## AlAs₃In₃Sb (R3m)
GGA-PBEsol results
enthalpy of formation: -0.19 eV/atom

## B₄Nb₂ScV (P1)
r2SCAN+rVV10 results
computed energy band gap: 0.00 eV